* In0.3125Ga0.6875As0.0625Sb0.9375–Al0.875Ga0.125As0.1875Sb0.8125 heterointerface, pseudomorphic on GaSb(001): HSE06+SOC CBM of Al0.875Ga0.125As0.1875Sb0.8125 relative to In0.3125Ga0.6875As0.0625Sb0.9375 0.546 eV, VBM of In0.3125Ga0.6875As0.0625Sb0.9375 relative to Al0.875Ga0.125As0.1875Sb0.8125 0.554 eV, calculated Eg(In0.3125Ga0.6875As0.0625Sb0.9375) 0.311 eV, calculated Eg(Al0.875Ga0.125As0.1875Sb0.8125) 1.41 eV
* cubic ZnGa2O4(100) with a cubic ZnSe(110) overlayer, fit 3: r2SCAN+rVV10 minimum atom–atom distance between film and substrate 1.85 Å
* Hf(0001) on LiYF4(112) (scheelite structure): r2SCAN+rVV10 interface distance d_int 1.84 Å
* Ta3CoB5 (space group P-62m, no. 189): the RPA on formation and cohesion (on r2SCAN's orbitals) (remark: from ferromagnetic hcp Co) energy of formation from the elements within the RPA -0.61 eV/atom